Computed values

Task: estimate the rev-vdW-DF2 result for the reaction Ir(Me-amd)(CO)2* → Ir(CH3NC(CH3)NCH2)(CO)2* + H* on Ir(111) precovered with 15.5 Zn per nm² (1.61 nm² cell, Me-amd: N,N'-dimethylacetamidinate).
Answer: C-H distance in the transition state (breaking bond) 2.57 Å, magnitude of the transition state's imaginary frequency (rigid slab) 360 cm-1, net Bader charge on the adsorbate in the transition state -0.93 e and zero-point correction to the forward barrier -0.19 eV

Task: estimate the rev-vdW-DF2 result for HCOOH* → COOH* + H* on Ru(10-15) with 2.2 trimethylenemethane units per nm² preadsorbed (1.35 nm² cell, tmm: trimethylenemethane) (remark: the layer has a lower arrangement that the search missed; the barrier may be too high, as the path starts above the reactants' lowest state; counts from the reactant's rearranged layer; the top may be too high, as its layer is in a higher form than the reactant's; the search may have missed a lower arrangement of the layer).
Answer: C-H distance in the transition state (breaking bond) 1.34 Å, magnitude of the transition state's imaginary frequency (rigid slab) 127 cm-1, net Bader charge on the adsorbate in the transition state -0.51 e and zero-point correction to the forward barrier -0.10 eV

Q: What does rev-vdW-DF2 give for the reaction (CH3)3CNH2* → CH3C(CH2)(CH3)NH2* + H* on Rh(111) precovered with 1.9 (Cp) per nm² (1.57 nm² cell)?
A: The C-H distance in the transition state (breaking bond) is 1.52 Å, the magnitude of the transition state's imaginary frequency (rigid slab) is 937 cm-1, the net Bader charge on the adsorbate in the transition state is 0.03 e and the zero-point correction to the forward barrier is -0.16 eV.

Q: What does rev-vdW-DF2 give for the dissociation of adsorbed CH3C into adsorbed CH2C and H on the Co/Si-terminated CoSi2(110) surface?
A: The C-H distance in the transition state (breaking bond) is 1.73 Å, the magnitude of the transition state's imaginary frequency (rigid slab) is 756 cm-1, the net Bader charge on the adsorbate in the transition state is -1.60 e and the zero-point correction to the forward barrier is -0.13 eV.